First-principles data

Crystal  Space group  Case  Method  Remark  Highest thermodynamically stable charge state [e]  q_min (lowest stable charge state) [e]
HZO  Cmmm, #65  interstitial Si atom  r2SCAN with HSE06 band edges  a lower state may be missing; a further charge may be stable  4  -4